Compound & Space group & Method & Remark & Result \\
\hline
platinum lead antimonide (Pt3PbSb2) & Cmcm, #63 & MACE-MPA-0 (machine-learned potential) & without LO-TO splitting & highest zone-center phonon frequency 170 cm-1 \\
C4H6Cl10Ge4 & P-1, #2 & HSE06+D3 & - & volume 21 Å³/atom \\